Relaxed structures from a DFT study of a free-standing 0.95 nm thick (110) film of ScAl (Pm-3m); 4 atomic layers

They can include metastable forms, forms that only their symmetry keeps from distorting, and reference structures, such as a clean host or a free molecule. Many lattices were held, and may come from another functional.

A film (4 Al and 4 Sc atoms), relaxed in PBEsol:
8
Lattice="3.3735 0 0 0 4.7708 0 0 0 22.2" pbc="T T F"
Sc 1.687 2.385 7.341
Al 0 0 7.685
Al 0 2.385 9.681
Sc 1.687 0 10.083
Sc 1.687 2.385 12.117
Al 0 0 12.519
Al 0 2.385 14.515
Sc 1.687 0 14.859

A film (4 Al and 4 Sc atoms), relaxed in r2SCAN:
8
Lattice="3.3735 0 0 0 4.7708 0 0 0 22.2" pbc="T T F"
Sc 1.687 2.385 7.27
Al 0 0 7.659
Al 0 2.385 9.644
Sc 1.687 0 10.074
Sc 1.687 2.385 12.126
Al 0 0 12.556
Al 0 2.385 14.541
Sc 1.687 0 14.93
